compound & symmetry & method & density ρ [g cm⁻³] & cohesion energy [eV atom⁻¹] & observed \\
\hline
HI & No. 81 & r2SCAN+rVV10 & 3.74 & 1.87 & HI (phase not stated): density = 3.58 g/cm³ (corrected to 0 K) \\